Q: What does rev-vdW-DF2 give for As substituting for S in W2SSeTe2 in P3m1 (1 in 4)?
A: The calculated widest gap in the density of states around E<sub>F</sub> is 0.344 eV and the calculated HOMO-LUMO gap is 0.000 eV.

Task: estimate the PET-MAD-S 1.6 (machine-learned potential) result for PtTa(001) surface in Cmcm, No. 63 (13.4 Å slab).
Answer: surface formation energy 2.66 J/m²